Calculated properties

formula	space group	system	method	remark	result
the reaction IrCp(CO)2* → IrCp(CO)* + CO* on Ir(111) precovered with 5.0 O per nm²	-	1.61 nm² cell	harmonic transition-state theory on RPBE//rev-vdW-DF2	an adsorbate's ring lies on the surface, and has nearly left its metal; may be too fast, as any rise to the separated fragments isn't counted	log10(k_1/s⁻¹), forward step, T = 200 °C 7.6; log10(k_1/s⁻¹), forward step, T = 300 °C 8.6; log10(k_1/s⁻¹), forward step, T = 400 °C 9.3
amorphous multicomponent oxide with In, Ga and Zn cations in a mole ratio of 1:4:1	-	In atom (bonded to 6 O; 3.66 Å from the defect) at an O vacancy holding one H (charge -1; as H on metal; the missing O was bonded to 2 Ga and 1 Zn; nearest metals Ga at 1.5 Å, Ga at 1.5 Å, Zn at 2.1 Å, Zn at 3.5 Å and Zn at 3.6 Å)	HSE06 on r²SCAN geometries	such values missed their lab check, which had only other elements; a learned potential made the glass; metals trap two of the electrons, and in HSE06 such forms are almost never as stable as charge +1	¹¹⁵In quadrupolar coupling constant C_Q 96 MHz
amorphous In-Ga-O with In:Ga = 2:1	-	O atom (bonded to 2 In and 1 Ga; 3.77 Å from the defect) at interstitial H (charge -1; as H on metal; nearest metals In at 1.8 Å, Ga at 2.5 Å, Ga at 2.8 Å, Ga at 2.9 Å and Ga at 3.0 Å)	r2SCAN	such values missed their lab check; a learned potential made the glass; usually not the lowest form at this charge; includes a lasting rearrangement of the glass	¹⁷O quadrupolar coupling constant C_Q 3.94 MHz; EFG asymmetry parameter η 0.21
wurtzite ZnO	P63mc	Al on Zn's site next to Na on Zn's site, charge 0, C1 symmetry	RPBE at r²SCAN's lattice	-	average Al–O bond length over 4 bonds to the defect Al 1.784 Å
single Cr adatom at an A step (with a square microfacet) of Ni(111)	-	-	r²SCAN+rVV10	this method missed its lab check on barriers	hop barrier on the terrace at the top of the step 0.049 eV; step-edge diffusion barrier (hopping along the step's foot) 0.240 eV; activation energy for hopping down over the step edge, starting at the upper edge 0.540 eV; additional step-edge barrier for hopping down, taken as descent saddle energy minus terrace saddle energy 0.566 eV; exchange barrier for interlayer transport down the step, measured from the upper-edge site 0.740 eV; ES barrier for descent by exchange, E_saddle(step) − E_saddle(terrace) 0.766 eV
S diffusion along the coincidence interface of Cu(111) with Ta-terminated trigonal Ta2N(0001)	-	13:9 supercell match, relative rotation 13.9°, with the strain (-1.2% and -1.2%) applied to Ta2N	r2SCAN	this method missed its lab check; an idealized interface	energy of substitutional S relative to the lowest-energy S configuration there 0.22 eV; energy difference between the substitutional S–vacancy pair on Cu sites and the most stable state of S there 0.00 eV
bond scission in Rh(CH2CHCH2)(CO)2* to give Rh(CH2CHCH2)(CO)* and CO* on Rh(111) with a pre-existing NH adlayer of density 6.0 nm⁻²	-	slab area 1.01 × 10⁻¹⁴ cm² per cell	harmonic transition-state theory on RPBE//rev-vdW-DF2	the layer rearranges into a higher form than its reference, and a lower one may exist; may be too fast, as any rise to the separated fragments isn't counted	log10(k_1/s⁻¹), forward step, T = 200 °C 11.5; log10(k_1/s⁻¹), forward step, T = 300 °C 11.7; log10(k_1/s⁻¹), forward step, T = 400 °C 11.9; log10 of the reactive sticking coefficient at 300 °C, neglecting site blocking by the layer -3.3
amorphous In-Zn oxide (In:Zn = 1:2)	-	In atom (neighbours O at 2.08, 2.09, 2.10, 2.14 and 2.28 Å; nearest metal Zn at 3.05 Å), defect-free, quenched sample 6	r2SCAN	not checked against measurements; a learned potential made the glass	initial-state In 1s binding energy relative to the average for indium in the defect-free film 0.09 eV
Ti3SiC2	P63/mmc	H trapped at a vacancy of Si, H next to 3 Ti	RPBE on rescaled r²SCAN geometries	not checked against measurements	interstitial H–vacancy binding energy without zero-point correction (positive = attractive) 1.09 eV; E_b(H–vacancy) for interstitial H (positive = bound, incl. r²SCAN ZPE) 1.01 eV
Si(100)(2×1) with two H atoms per dimer (one on each Si)	-	etch step (*Si)2(*SiH)SiH + HCl(g) → (*Si)2SiHCl + *SiH2 (HCl breaking the Si-Si dimer bond; biaxially strained by +2%), simulation box with 1.23 nm² in-plane area	r²SCAN+rVV10	-	zero-point vibrational energy (ZPVE) correction to the pre-reaction adsorption energy 0.03 eV
monoclinic zirconia	-	Si_Zr-La_Zr associate, charge -1, atom: O with 3 Zr at 2.04 to 2.16 Å, 3.2 Å from the defect	PBEsol ΔSCF on r²SCAN geometries	such values missed their lab check	O 1s core-level shift relative to the same site in the perfect crystal -1.02 eV; O 1s core-level shift with respect to the site-averaged pristine bulk value -0.79 eV
amorphous multicomponent oxide with In, Ga and Zn cations in a mole ratio of 3:1:1	-	O atom (bonded to 2 In and 1 Ga at 1.91 to 2.13 Å), melt-quench model no. 5, without defects	r²SCAN with semicore states	such values missed their lab check; a learned potential made the glass	¹⁷O quadrupolar coupling constant C_Q 5.59 MHz
excess Ir atom in non-crystalline AlN	-	cell average, taking the minimum-energy configuration from each cell	r2SCAN	not checked against measurements; a learned potential made the glass; charge or spin leaves the guest in some cells; inside a band	(2+/3+) level relative to the valence band maximum -0.16 eV
wurtzite GaN	P63mc	Sc on Ga's site, charge 0, atom: Ga with 4 N at 1.94 to 1.97 Å, 5.1 Å from the defect	r²SCAN ΔSCF	such values missed their lab check, which had only other elements	E_B(Ga 2p) − E_B(Ga 2p, perfect crystal) 0.06 eV; initial-state component of the gallium 2p XPS chemical shift, referenced to the defect-free host 0.06 eV; screening contribution to the Ga 2p binding-energy shift with respect to the pristine crystal 0.00 eV
SiO2 on Si0.5Ge0.5(001) strained to the silicon lattice	-	Si dangling bond (backed by two Si and one Ge, a centre of the Pb family) near the interface, 0.9 Å into the Si0.5Ge0.5 from interface 1, total charge 0, reaction: Si-H → H in one of that atom's back bonds	RPBE	one path at one site in one model; the same calculation in HSE06 missed its lab check	forward reaction barrier 1.58 eV; activation energy of the reverse reaction 0.03 eV; energy change of the reaction (products minus reactants) 1.55 eV
Si-Ge bond oxidation by H2O2 + F⁻ (aqueous, SiGe cluster model Si(GeH3)2(OH)-GeH3)	-	+3 explicit H2O, [preassociated etchant] = 1 M, stepwise oxidation	ωB97M-V/SMD//B3LYP-D4	this method missed its lab check; ωB97M-V's barriers for Ge and SiGe are far above those from measured etch rates	in vacuo electronic energy contribution to the free energy of activation at 25 °C -62.0 kJ/mol; continuum solvation correction ΔΔG_solv to the free-energy barrier at 25 °C 94.8 kJ/mol; vibrational zero-point term in the activation Gibbs energy at T = 25 °C -7.1 kJ/mol; ΔH‡_thermal (25 °C, excl. ZPE) 1.2 kJ/mol; activation entropy term −TΔS‡ at 25 °C 52.3 kJ/mol
Dy2O3	Ia-3	Se on O's site	HSE06	-	nearest-neighbour Se–O distance, charge state +6 1.69 Å; Se off-site displacement, q = +6 2.41 Å; nearest-neighbour Se–O distance, charge state +4 1.76 Å; Se off-site displacement, q = +4 2.01 Å; nearest-neighbour Se–O distance, charge state +2 1.84 Å; Se off-site displacement, q = +2 1.35 Å
amorphous multicomponent oxide with In, Ga and Zn cations in a mole ratio of 1:3:2	-	Ga atom (bonded to 4 O at 1.90 to 1.99 Å), melt-quench model no. 6, without defects	LAK on r²SCAN geometries	such values missed their lab check; a learned potential made the glass	⁷¹Ga quadrupolar coupling constant C_Q 23.0 MHz
gaseous GeH2(py)	-	name: dihydrido(pyridine)germanium	binary-encounter-Bethe (BEB) theory on Hartree-Fock orbitals with an ωB97M-V threshold	this method missed its lab check	maximum total EI cross section 16.6 Å²
diamond (carbon)	-	point defect Mo_i, charge-neutral	HSE06 (partly with r²SCAN force constants) + T-matrix	not checked against measurements; from a small supercell, whose images affect the defect strongly	minimum resonant phonon-scattering frequency, sharp or broad, from the phase shifts δ(ω) 7.1 THz
beta-Ga2O3	C2/m	Mo on Ga's site, charge +1, spin 1, on the Ga site with 6 O at a mean 2.00 Å, about C1 symmetry, nucleus: Ga with 4 O at 1.82 to 1.87 Å, 3.4 Å from the atom with the most spin	HSE06	-	Voronoi spin population of the atom 0.005 electrons; l = 0 projected spin population in the atom's PAW sphere 0.003 electrons; p-projected spin magnetization within the atom's PAW sphere 0.004 electrons; N_d↑ − N_d↓ in the atom's PAW sphere 0.001 electrons
the reaction 5 TiI4(g) + 23 SiCl4(g) + 16 H2(g) → Ti5Si3(s) + 20 SiCl3I(g) + 32 HCl(g)	-	-	r²SCAN+rVV10//rev-vdW-DF2	this method missed its lab check, putting depositions too far uphill	reaction energy (electronic) 30.26 eV; Δ_rG at 200 °C, p_i = 1 bar for every gas 23.06 eV; Δ_rG at 300 °C, p_i = 1 bar for every gas 21.55 eV; Δ_rG at 400 °C, p_i = 1 bar for every gas 20.05 eV
excess Mg atom in non-crystalline CaMgSi2O6	-	+2 charge state, average over supercells	DD-PBE0 on r²SCAN geometries	not checked against measurements; a learned potential made the glass; a lower path may be missing	migration barrier over 10 Å from the lowest-energy site 2.25 eV
the gas-phase dissociative ionization e⁻ + CrO2Et2 → Cr(O)Et2⁺ (rearranged) + O + 2 e⁻	-	-	CCSD(T)//ωB97X-D3(BJ)	not checked against measurements; some of this molecule's thresholds have a large triples correction	thermochemical threshold at 0 K 12.75 eV